According to r²SCAN, an In atom (neighbours O at 2.08, 2.10, 2.13, 2.14 and 2.25 Å; nearest metal In at 3.24 Å; 2.37 Å from the defect) at an O vacancy (charge +1; the missing O was bonded to 1 In, 2 Ga and 1 Zn; nearest metals Ga at 2.0 Å, In at 2.4 Å, Ga at 2.5 Å, Ga at 2.8 Å and Zn at 2.9 Å) in InGaZnO4 with an amorphous structure (remark: not checked against measurements; a learned potential made the glass; it may ionize in a larger cell; this method's Ga and In couplings were 30 to 70% too small in two measured radicals; the isotropic part lacks core polarization; this form is never the stable one in HSE06) has an isotropic ¹¹⁵In HFCC of 101 MHz, a ¹¹⁵In A-tensor principal value (smallest by absolute value) of 92.0 MHz, a ¹¹⁵In A-tensor principal value (middle by absolute value) of 93.0 MHz and a principal hyperfine parameter Aii of ¹¹⁵In (largest in magnitude) of 117 MHz.
At the LAK on r2SCAN geometries level, an In atom (neighbours O at 2.11, 2.13, 2.16, 2.19 and 2.19 Å; nearest metal Zn at 2.93 Å; 2.36 Å from the defect) at an O vacancy (charge +1; the missing O was bonded to 2 In and 2 Zn; nearest metals In at 1.9 Å, Zn at 2.1 Å, In at 2.4 Å, Zn at 2.5 Å and Zn at 3.5 Å) in amorphous 2:1:3 indium-gallium-zinc oxide (remark: not checked against measurements; a learned potential made the glass; the isotropic part lacks core polarization; this form is never the stable one in HSE06) shows an isotropic ¹¹⁵In HFCC of 28.0 MHz, a ¹¹⁵In A-tensor principal value (smallest by absolute value) of 21.0 MHz, a ¹¹⁵In A-tensor principal value (middle by absolute value) of 23.0 MHz and a principal hyperfine parameter Aii of ¹¹⁵In (largest in magnitude) of 40.1 MHz.
At the LAK on r2SCAN geometries level, an In atom (neighbours O at 2.06, 2.07, 2.12 and 2.22 Å; nearest metal Ga at 2.98 Å; 1.81 Å from the defect) with the most spin in its sphere at an O vacancy (charge +1; the missing O was bonded to 4 In; nearest metals In at 1.8 Å, In at 2.1 Å, In at 2.2 Å, In at 2.6 Å and In at 3.6 Å) in amorphous 4:1:1 indium-gallium-zinc oxide (remark: not checked against measurements; a learned potential made the glass; the isotropic part lacks core polarization; this form is never the stable one in HSE06) shows an isotropic ¹¹⁵In HFCC of 1907 MHz, a ¹¹⁵In A-tensor principal value (smallest by absolute value) of 1837 MHz, a ¹¹⁵In A-tensor principal value (middle by absolute value) of 1840 MHz and a principal hyperfine parameter Aii of ¹¹⁵In (largest in magnitude) of 2043 MHz.
At the HSE06 on r2SCAN geometries level, an In atom (neighbours O at 2.06, 2.09, 2.22, 2.36 and 2.42 Å; nearest metal Zn at 2.93 Å; 2.07 Å from the defect) with the most spin in its sphere at an O vacancy (charge +1; the missing O was bonded to 2 In, 1 Ga and 1 Zn; nearest metals In at 2.1 Å, Zn at 2.2 Å, In at 2.4 Å, Ga at 3.0 Å and Zn at 3.1 Å) in amorphous In-Ga-Zn oxide (In:Ga:Zn = 1:3:2) (remark: not checked against measurements; a learned potential made the glass; this method's Ga and In couplings were 30 to 70% too small in two measured radicals; the isotropic part lacks core polarization; this form is never the stable one in HSE06) shows an isotropic ¹¹⁵In HFCC of 2631 MHz, a ¹¹⁵In A-tensor principal value (smallest by absolute value) of 2572 MHz, a ¹¹⁵In A-tensor principal value (middle by absolute value) of 2575 MHz and a principal hyperfine parameter Aii of ¹¹⁵In (largest in magnitude) of 2747 MHz.
At the LAK on r2SCAN geometries level, an In atom (neighbours O at 2.09, 2.10, 2.12, 2.15 and 2.28 Å; nearest metal Zn at 3.01 Å; 4.16 Å from the defect) at interstitial H (charge 0; as H on metal; nearest metals Zn at 1.8 Å, Zn at 1.9 Å, In at 2.1 Å, Zn at 2.1 Å and In at 3.2 Å) in amorphous In-Ga-Zn oxide (In:Ga:Zn = 5:1:6) (remark: a learned potential made the glass; the structure isn't a minimum in HSE06; the isotropic part lacks core polarization; this form is never the stable one in HSE06) shows an isotropic ¹¹⁵In HFCC of -50.5 MHz, a ¹¹⁵In A-tensor principal value (smallest by absolute value) of -42.7 MHz, a ¹¹⁵In A-tensor principal value (middle by absolute value) of -53.4 MHz and a principal hyperfine parameter Aii of ¹¹⁵In (largest in magnitude) of -55.3 MHz.
According to r²SCAN, an In atom (neighbours O at 2.13, 2.14, 2.15, 2.16 and 2.18 Å; nearest metal Zn at 2.92 Å; 4.47 Å from the defect) at interstitial H (charge 0; as H on metal; nearest metals Zn at 1.8 Å, In at 2.0 Å, Zn at 2.8 Å, Zn at 2.9 Å and Zn at 3.0 Å) in amorphous In-Zn oxide (In:Zn = 1:5) (remark: a learned potential made the glass; the structure isn't a minimum in HSE06; this method's Ga and In couplings were 30 to 70% too small in two measured radicals; the isotropic part lacks core polarization; this form is never the stable one in HSE06) has an isotropic ¹¹⁵In HFCC of -22.9 MHz, a ¹¹⁵In A-tensor principal value (smallest by absolute value) of -20.6 MHz, a ¹¹⁵In A-tensor principal value (middle by absolute value) of -23.8 MHz and a principal hyperfine parameter Aii of ¹¹⁵In (largest in magnitude) of -24.3 MHz.
At the HSE06 on r2SCAN geometries level, an In atom (neighbours O at 2.11, 2.16, 2.20, 2.25, 2.25 and 2.26 Å; nearest metal Zn at 3.03 Å; 4.66 Å from the defect) at an O vacancy (charge +1; the missing O was bonded to 1 In, 1 Ga and 2 Zn; nearest metals Ga at 1.7 Å, Zn at 2.2 Å, In at 2.4 Å, Zn at 2.9 Å and Ga at 3.2 Å) in amorphous 1:1:2 indium-gallium-zinc oxide (remark: not checked against measurements; a learned potential made the glass; this method's Ga and In couplings were 30 to 70% too small in two measured radicals; the isotropic part lacks core polarization; this form is never the stable one in HSE06) shows an isotropic ¹¹⁵In HFCC of 44.7 MHz, a ¹¹⁵In A-tensor principal value (smallest by absolute value) of 41.1 MHz, a ¹¹⁵In A-tensor principal value (middle by absolute value) of 41.3 MHz and a principal hyperfine parameter Aii of ¹¹⁵In (largest in magnitude) of 51.7 MHz.
At the HSE06 on r2SCAN geometries level, an In atom (neighbours O at 2.08, 2.10, 2.11, 2.16, 2.29 and 2.58 Å; nearest metal Zn at 2.92 Å; 4.84 Å from the defect) at an O vacancy (charge +1; the missing O was bonded to 3 In; nearest metals In at 1.9 Å, In at 2.1 Å, In at 2.7 Å, Zn at 3.2 Å and In at 3.6 Å) in amorphous 3:1:1 indium-gallium-zinc oxide (remark: not checked against measurements; a learned potential made the glass; this method's Ga and In couplings were 30 to 70% too small in two measured radicals; the isotropic part lacks core polarization; this form is never the stable one in HSE06) shows an isotropic ¹¹⁵In HFCC of 30.9 MHz, a ¹¹⁵In A-tensor principal value (smallest by absolute value) of 29.0 MHz, a ¹¹⁵In A-tensor principal value (middle by absolute value) of 29.2 MHz and a principal hyperfine parameter Aii of ¹¹⁵In (largest in magnitude) of 34.4 MHz.
At the HSE06 on r2SCAN geometries level, an In atom (neighbours O at 2.11, 2.14, 2.18, 2.23 and 2.32 Å; nearest metal Zn at 3.03 Å; 4.65 Å from the defect) at an O vacancy (charge +1; the missing O was bonded to 2 In and 1 Zn; nearest metals In at 1.9 Å, In at 2.0 Å, Zn at 2.1 Å, Zn at 3.4 Å and Zn at 3.4 Å) in amorphous In-Zn oxide (In:Zn = 1:1) (remark: not checked against measurements; a learned potential made the glass; it may ionize in a larger cell; this method's Ga and In couplings were 30 to 70% too small in two measured radicals; the isotropic part lacks core polarization; this form is never the stable one in HSE06) shows an isotropic ¹¹⁵In HFCC of 157 MHz, a ¹¹⁵In A-tensor principal value (smallest by absolute value) of 154 MHz, a ¹¹⁵In A-tensor principal value (middle by absolute value) of 154 MHz and a principal hyperfine parameter Aii of ¹¹⁵In (largest in magnitude) of 164 MHz.
At the r²SCAN level, an In atom (neighbours O at 2.12, 2.16, 2.17, 2.20, 2.21 and 2.23 Å; nearest metal Ga at 2.91 Å; 4.23 Å from the defect) at an O vacancy (charge +1; the missing O was bonded to 1 In and 2 Ga; nearest metals Ga at 1.8 Å, Ga at 2.0 Å, In at 2.3 Å, In at 3.3 Å and Ga at 3.5 Å) in amorphous In-Ga-O with In:Ga = 1:2 (remark: not checked against measurements; a learned potential made the glass; it may ionize in a larger cell; this method's Ga and In couplings were 30 to 70% too small in two measured radicals; the isotropic part lacks core polarization; this form is never the stable one in HSE06) shows an isotropic ¹¹⁵In HFCC of 151 MHz, a ¹¹⁵In A-tensor principal value (smallest by absolute value) of 148 MHz, a ¹¹⁵In A-tensor principal value (middle by absolute value) of 149 MHz and a principal hyperfine parameter Aii of ¹¹⁵In (largest in magnitude) of 155 MHz.
According to LAK on r2SCAN geometries, an In atom (neighbours O at 2.13, 2.16, 2.17, 2.17 and 2.26 Å; nearest metal Zn at 2.91 Å; 2.03 Å from the defect) at an O vacancy (charge +1; the missing O was bonded to 1 In and 2 Ga; nearest metals Ga at 1.8 Å, In at 2.0 Å, Ga at 2.2 Å, Zn at 3.4 Å and In at 3.6 Å) in amorphous 2:1:1 indium-gallium-zinc oxide (remark: not checked against measurements; a learned potential made the glass; the isotropic part lacks core polarization; this form is never the stable one in HSE06) has an isotropic ¹¹⁵In HFCC of 688 MHz, a ¹¹⁵In A-tensor principal value (smallest by absolute value) of 648 MHz, a ¹¹⁵In A-tensor principal value (middle by absolute value) of 654 MHz and a principal hyperfine parameter Aii of ¹¹⁵In (largest in magnitude) of 763 MHz.
At the LAK on r2SCAN geometries level, an In atom (neighbours O at 2.08, 2.12, 2.12, 2.18 and 2.22 Å; nearest metal In at 3.21 Å; 4.5 Å from the defect) at an O vacancy (charge +1; the missing O was bonded to 3 In; nearest metals In at 2.1 Å, In at 2.1 Å, In at 2.5 Å, Zn at 2.9 Å and In at 3.3 Å) in amorphous In-Ga-Zn oxide (In:Ga:Zn = 4:2:3) (remark: not checked against measurements; a learned potential made the glass; it may ionize in a larger cell; the isotropic part lacks core polarization; this form is never the stable one in HSE06) shows an isotropic ¹¹⁵In HFCC of 159 MHz, a ¹¹⁵In A-tensor principal value (smallest by absolute value) of 158 MHz, a ¹¹⁵In A-tensor principal value (middle by absolute value) of 159 MHz and a principal hyperfine parameter Aii of ¹¹⁵In (largest in magnitude) of 161 MHz.